Calculated properties

crystal; symmetry; case; theory; result
Sr2RuNbO6; I4/m; neutral Nb-on-Sr antisite, 30-atom cell, from the pure elements; PBEsol; E_form 3.83 eV
rhombohedral Ge3N8Si3; No. 146; point defect B_Si, substituted fraction x = 1/6; HSE06; "calculated largest eigenvalue gap in the neighborhood of the Fermi level 3.935 eV; calculated HOMO-LUMO energy gap ΔEHL 0.000 eV; total spin moment ms of the cell 1 μB; maximum atom-resolved spin moment 0.113 μB"
trigonal Ge2S5SbSc; No. 156; -; r2SCAN; calculated Eg (direct) 0.918 eV
Co3In2S2; R-3m; neutral N interstitial, 28-atom cell; PBE; density of states N(E) averaged over approximately EF ± 0.4 eV 0.559 states/eV per atom